1. wurtzite LiCl: PBE+D3 energy relative to the rocksalt structure 21.51 meV/atom
2. SmTe in P6_3/mmc, started as NiAs type: PBE (remark: doubtful: it includes the strain energy of another functional's geometry) energy relative to the rocksalt structure 33.11 meV/atom
3. wurtzite CuCl in P6_3mc: MACE-MPA-0 (machine-learned potential) energy relative to the rocksalt structure -178.1 meV/atom
4. CsCl in F-43m: PBE (remark: doubtful: it includes the strain energy of another functional's geometry) energy relative to the rocksalt structure 91.15 meV/atom
5. α-GeS: MACE-MPA-0 (machine-learned potential) (remark: doubtful: it includes the strain energy of another functional's geometry) energy relative to the rocksalt structure -63.50 meV/atom
6. CdSe in P6_3/mmc: SevenNet-0 (machine-learned potential) (remark: doubtful: it includes the strain energy of another functional's geometry) energy relative to the rocksalt structure 28.42 meV/atom
7. YN in P63/mmc: PBEsol energy relative to the rocksalt structure 124.2 meV/atom
8. GeTe in P6_3mc: r2SCAN energy relative to the rocksalt structure 128.0 meV/atom
9. GeSb in P6_3/mmc: PW91 (remark: doubtful: it includes the strain energy of another functional's geometry) energy relative to the rocksalt structure 31.72 meV/atom
10. CsCl-type PbSe: LDA energy relative to the rocksalt structure 240.0 meV/atom
11. WC-type VN in P-6m2: PBE (remark: doubtful: it includes the strain energy of another functional's geometry) energy relative to the rocksalt structure -190.4 meV/atom
12. GeSe in F-43m: LDA (remark: doubtful: it includes the strain energy of another functional's geometry) energy relative to the rocksalt structure 388.0 meV/atom
13. FeO in Fm-3m, started as R-3m: PBE (remark: doubtful: it includes the strain energy of another functional's geometry) energy relative to the rocksalt structure 0.01 meV/atom
14. B3 AgCl: r2SCAN (remark: doubtful: it includes the strain energy of another functional's geometry) energy relative to the rocksalt structure 54.03 meV/atom
15. AsTe in P6_3/mmc, started as wurtzite: LDA (remark: doubtful: it includes the strain energy of another functional's geometry) energy relative to the rocksalt structure 233.1 meV/atom
16. TaC in P6_3/mmc, started as NiAs type: PBE (remark: doubtful: it includes the strain energy of another functional's geometry) energy relative to the rocksalt structure 349.1 meV/atom
17. B2 NaCl: r2SCAN (remark: doubtful: it includes the strain energy of another functional's geometry) energy relative to the rocksalt structure 153.9 meV/atom
18. LaAs in P6_3/mmc, started as NiAs type: LDA (remark: doubtful: it includes the strain energy of another functional's geometry) energy relative to the rocksalt structure 222.7 meV/atom
19. hexagonal CdTe: PET-MAD-S 1.6 (machine-learned potential) energy relative to the rocksalt structure -160.8 meV/atom
20. ScN in P-6m2: SevenNet-l3i5 (machine-learned potential) energy relative to the rocksalt structure 483.6 meV/atom
21. WC-type NbN: WC (remark: doubtful: it includes the strain energy of another functional's geometry) energy relative to the rocksalt structure -167.9 meV/atom
22. ZrC in P-6m2: r2SCAN energy relative to the rocksalt structure 759.0 meV/atom
23. B2 LiBr: LDA energy relative to the rocksalt structure 275.6 meV/atom
24. ZrN in P6_3/mmc: PET-OMat-S (machine-learned potential) energy relative to the rocksalt structure 345.1 meV/atom